crystal & space group & theory & E_form [eV atom⁻¹] \\
\hline
WCaSr2O6 & P2_1/c & vdW-DF-cx & -2.96 \\